First-principles data

Q: What does HSEsol give for neutral $\mathrm{Va_{Si}}$ in Os$_{2}$Si$_{2}$Y (I4/mmm) (25-atom cell)?
A: The DOS near E$_{F}$ (about ±0.4 eV) is 0.439 states/eV per atom.

Q: What does PET-OMat-S (machine-learned potential) give for Al$_{3}$GaInSb$_{5}$ (010) (Imm2) (8.8 Å film)?
A: The γ$_{surf}$ is 0.47 J/m².

Q: What does r2SCAN meta-GGA give for O substituting for F (site 4 of 5) in NaZr2VF11 (C2/m) (1 in 22)?
A: The energy of substitution is 1.67 eV.

Q: What does r2SCAN meta-GGA give for Al$_{3}$NiY (010) (Pnma) (8.0 Å film)?
A: The γ$_{surf}$ is 1.60 J/m².

Task: estimate the r2SCAN+D3(BJ) result for La2AgP2O (C2/m).
Answer: harmonic mean of the directional hole effective masses 0.628 m_e

Task: estimate the DFT (PBEsol) result for $\mathrm{Ag_{Cu}}$ (site 2 of 3) in Cu$_{3}$F$_{8}$Zn (Cm) (1 in 9) (remark: doubtful: the cells may be in different spin or electronic states, so their differences needn't come from the stated change).
Answer: DOS near E$_{F}$ (about ±0.4 eV) 0.358 states/eV per atom, spin polarization near the Fermi level -49.04 % and net spin magnetisation per cell 7.214 μ_B

Task: estimate the HSE06 hybrid DFT result for K2SrCr2O8 (R-3m).
Answer: electron effective mass m* 2.68 m_e

Q: What does HSE06 hybrid DFT give for a neutral Si vacancy in Ba3Ge2Si2 (Immm) (35-atom cell, from the pure elements) (remark: doubtful: it includes the strain energy of another functional's geometry)?
A: The energy of formation is 0.44 eV.

Task: estimate the r2SCAN meta-GGA result for Mg substituting for Ca in CaNiCu4 (P-6m2) (16.7% Mg).
Answer: DOS near E$_{F}$ (about ±0.4 eV) 0.360 states/eV per atom

Task: estimate the DFT (PBEsol) result for $\mathrm{Ta_{Nb}}$ in Ir$_{2}$NbRh (P4/mmm) (12.5% Ta).
Answer: DOS near E$_{F}$ (about ±0.4 eV) 0.463 states/eV per atom

Q: What does DFT (PBEsol) give for LaMg$_{2}$Pd (010) (Cmcm) (10.4 Å film)?
A: The DOS near E$_{F}$ (about ±0.2 eV) is 0.792 states/eV per atom.

Q: What does HSE06 hybrid DFT give for a neutral Zn vacancy (next to 1 Se and 3 Te) in CdZn2Se2Te (P3m1) (24-atom cell)?
A: The calculated widest gap in the density of states around E$_{F}$ is 1.408 eV and the calculated energy gap between occupied and unoccupied states is 0.000 eV.

Q: What does BLYP give for MnZnGa4O8 (F-43m)?
A: The magnetic moment per atom is 0.36 μB/atom.

Q: What does HSE03 give for $\mathrm{Cd_{W}}$ in monoclinic tungsten diphosphide (1 in 12)?
A: The DOS near E$_{F}$ (about ±0.4 eV) is 0.245 states/eV per atom.

Q: What does DFT (PBEsol) give for $\mathrm{Ge_{As}}$ (3-fold site) in As$_{4}$Ba$_{2}$In$_{2}$Sr (P$\bar{1}$) (1 in 16)?
A: The energy of substitution is 0.87 eV.

Task: estimate the BLYP result for Cu2CdAlTe4 (Fmm2).
Answer: calculated VBM–CBM gap 0.00 eV

Q: What does r2SCAN meta-GGA give for Ge$_{2}$O$_{8}$SiSn (P2/m) (remark: doubtful: the cell and its end members may not have kept one structure)?
A: The enthalpy of mixing ΔH$_{mix}$ from the P2/m end members Ge$_{3}$SiO$_{8}$ and Sn$_{3}$SiO$_{8}$ is 34.30 meV/atom.

Task: estimate the HSE06 hybrid DFT result for Ba$_{2}$MgSr$_{8}$ (100) (C2/m) (8.3 Å film).
Answer: DOS near E$_{F}$ (about ±0.2 eV) 1.180 states/eV per atom

Task: estimate the TM result for the (0001) surface of CrAl3 (P63/mmc) (4.5 Å film) (remark: doubtful).
Answer: work function φ 4.44 eV

Task: estimate the HSE06 hybrid DFT result for Cd$_{2}$SSe$_{2}$Zn (11$\bar{2}$0) (P3m1) (4.1 Å film).
Answer: IP 6.46 eV

Q: What does DFT (PBEsol) give for VWAsP (Pmn21)?
A: The DOS near E$_{F}$ (about ±0.2 eV) is 0.606 states/eV per atom.

Task: estimate the optB88-vdW result for Co$_{3}$SiTi$_{2}$ (10$\bar{1}$0) (P6$_{3}$/mmc) (4.1 Å film).
Answer: calculated VBM–CBM gap 0.00 eV

Task: estimate the DFT (PBEsol) result for D019 Co$_{3}$Ti.
Answer: magnetic moment per atom 0.68 μB/atom

Task: estimate the HISS result for La$_{2}$NiO$_{6}$Ti (11$\bar{2}$0) (R$\bar{3}$) (5.6 Å film) (remark: not the ground state).
Answer: magnetic moment per atom 0.20 μB/atom

Q: What does HSE06 hybrid DFT give for Ba$_{2}$O$_{6}$RuTi (P4/mmm)?
A: The max. atomic spin moment m$_{s}$ is 1.245 μ_B.

Task: estimate the PET-OMat-S (machine-learned potential) result for CoPd4Ni4 (I4/mmm).
Answer: Hill shear modulus 66.98 GPa, VRH Young's modulus 177.9 GPa, c$_{11}$ 268.0 GPa, c$_{12}$ 99.23 GPa, c$_{13}$ 148.8 GPa and c$_{33}$ 222.1 GPa

Q: What does DFT-LDA give for the (001) surface of RhAsTe (P213) (12.3 Å film)?
A: The IP is 5.01 eV.

Q: What does r2SCAN meta-GGA give for the (100) surface of Ag2InGaTe4 (I-42m) (9.4 Å film)?
A: The IP is 4.91 eV.

Task: estimate the r2SCAN+SOC result for HfN$_{2}$Ta (10$\bar{1}$0) (P$\bar{3}$m1) (10.3 Å film).
Answer: DOS near E$_{F}$ (about ±0.2 eV) 0.084 states/eV per atom

Task: estimate the r2SCAN meta-GGA result for ordered Ta$_{1.5}$Nb$_{1.5}$B$_{4}$ (P$\bar{1}$).
Answer: mass density 10.38 g cm⁻³, mean nearest-neighbour (NN) spacing 2.067 Å, cell parameter a 4.551 Å, lattice constant b 4.551 Å, unit-cell parameter c 7.383 Å and average distance from Ta to its 7 nearest neighbors 2.420 Å

Task: estimate the mBEEF result for a (100) film of W3MoC4 (about 7 Å thick ({11-20} on the underlying hexagonal axes)).
Answer: work function φ 4.53 eV

Task: estimate the DFT (PBEsol) result for Bi$_{2}$CaO$_{4}$ (001) (C2/m) (6.1 Å film).
Answer: IP 5.52 eV